First-principles data

| Compound | Symmetry | Theory | Mean Bader charge on copper atoms [e] | Mean Bader charge on scandium atoms [e] | Mean Bader charge on selenium atoms [e] |
|---|---|---|---|---|---|
| CuScSe2 | C2/m | r2SCAN meta-GGA | 0.41 | 1.77 | -1.09 |